ordered ZnTe0.875Se0.125 (#111); r²SCAN+rVV10; ΔHf: -0.6 eV per atom
In4Bi2S9(101) surface (#11); r²SCAN+rVV10; ionization potential (IP): 5.4 eV
InCdAsS(01-18) surface (#160); r²SCAN; E_surf: 0.5 J m⁻²
Ti4Cu3CaO12 (#204), neutral O vacancy defect (Vac_O); GGA-PBEsol; vacancy-induced change in total magnetic moment: 0.66 μ_B